DFT results

* FeCo5Zn2 (I4/mmm): MS1 (remark: doubtful: it includes the strain energy of another functional's geometry) ΔEf -0.13 eV/atom
* Al₂Ru₃Ir₅Ta₆ (I4mm, tetragonal): TM ΔEf -0.58 eV/atom
* Rh2CuAl8 (C2/m), (010) surface, 6.8 Å film: HISS (remark: doubtful: it includes the strain energy of another functional's geometry) surface energy γ 1.26 J m-2
* HfFe4Ge6 (I-42m): GGA-PBEsol single-crystal elastic constant C33 296.6 GPa, single-crystal elastic constant C44 101.8 GPa, Poisson's ratio (Voigt–Reuss–Hill average) 0.251, polycrystalline longitudinal sound velocity 5.869 km/s, polycrystalline shear wave velocity 3.383 km/s, Debye temperature from elastic constants 460.0 K
* CuNi₃Co₂ (P3̄m1, trigonal), (0001) surface plane, t_film = 12.1 Å: r2SCAN+rVV10 work function Φ 4.83 eV
* Zr₃HfO (R3̄m, rhombohedral): r²SCAN lattice constant a 6.415 Å, lattice parameter c 7.854 Å
* Ga₂Al₂N₂PSb (Amm2, orthorhombic): PET-OMat-S (machine-learned potential) V/N 17.1 Å³ per atom
* V₃Ti₂Si₄ (P2₁/c, monoclinic), (010) surface plane, t_film = 12.8 Å: vdW-DF3-opt2 (remark: doubtful: it includes the strain energy of another functional's geometry) surface energy γ 2.77 J m-2
* MgBa₂As₂ (Cmc2₁, orthorhombic), Cs atom occupying a Ba lattice site (7-fold site), 1 out of 12: GGA-PBEsol substitutional energy 2.52 eV
* Sc6As2S (C2/m): BEEF-vdW (remark: doubtful: it includes the strain energy of another functional's geometry) ΔEf -1.05 eV/atom
* ordered Sn₀.₂Si₀.₈C (Cm, monoclinic): LAK calculated max. energy gap near EF 1.746 eV, calculated gap between the highest occupied and lowest unoccupied levels 1.746 eV
* Al₂Ga₃InAs₆ (Pm, monoclinic), neutral In on the Ga site (site 1 of 3), 48-atom supercell, referenced to the pure elements: SevenNet-0 (machine-learned potential) formation energy E_f 0.29 eV
* BiPtSb (P2₁3, cubic): r2SCAN+SOC average DOS within approximately ±0.4 eV of the Fermi level 0.255 states/eV per atom
* MoSnIn₂O₈ (Cmmm, orthorhombic), neutral vacant In site, 24-atom supercell: r²SCAN mean radial shift ⟨Δr⟩ of the defect's first neighbours (negative if inward) 0.124 Å, maximum displacement of a host atom from its unrelaxed position 0.646 Å
* SrCaRu2O6 (Amm2), Cl substituting for O (site 2 of 4), 1 in 18: r2SCAN+rVV10 average DOS within approximately ±0.4 eV of the Fermi level 0.629 states/eV per atom
* RuTiO₃ (R3̄, rhombohedral), neutral vacant O site, 40-atom supercell, referenced to the pure elements: r²SCAN formation energy E_f 4.05 eV
* BiCuS₂ (R3̄m, rhombohedral), (112̄0) surface plane, t_film = 10.4 Å: DFT-LDA (remark: doubtful: it includes the strain energy of another functional's geometry) surface energy γ 0.49 J m-2
* A15 IrMo₃, Zn atom occupying a Mo lattice site, 1 out of 24: GGA-PBEsol average DOS within approximately ±0.4 eV of the Fermi level 0.986 states/eV per atom
* RuCu2Al6 (P-3m1): PET-MAD-S 1.6 (machine-learned potential) G_VRH 48.67 GPa, Young's modulus (Voigt–Reuss–Hill average) 126.4 GPa, single-crystal elastic constant C11 172.9 GPa, single-crystal elastic constant C12 79.79 GPa, single-crystal elastic constant C13 64.59 GPa, single-crystal elastic constant C33 179.8 GPa
* Cu₂CaAs₂ (P4/nmm, tetragonal), (100) surface plane, t_film = 8.2 Å: r2SCAN-L work function Φ 4.23 eV
* MgAl₂O₄ (magnesium aluminum oxide) (I4₁/amd, tetragonal), Ag atom occupying an Al lattice site, 1 out of 8: B3LYP (remark: doubtful: the moment doesn't fit the electron count, so bands are partly filled on this k-mesh) calculated max. energy gap near EF 3.485 eV, calculated gap between the highest occupied and lowest unoccupied levels 0.000 eV, total magnetic moment per cell 1 μB, maximum atom-resolved spin moment 0.380 μB
* Ti₂HfGeO₈ (Pmm2, orthorhombic), Sb atom occupying a Ge lattice site, 1 out of 4: GGA-PBEsol substitutional energy 1.48 eV
* Cu₅Au₄Ni (P4/mmm, tetragonal), (101) surface plane, t_film = 11.0 Å: r²SCAN (remark: doubtful) average DOS within approximately ±0.2 eV of the Fermi level 0.500 states/eV per atom
* ordered In₀.₂₅Ga₀.₂₅Al₀.₅N (C2/m, monoclinic): r²SCAN lattice constant a 10.01 Å, unit-cell parameter b 2.998 Å, lattice parameter c 5.232 Å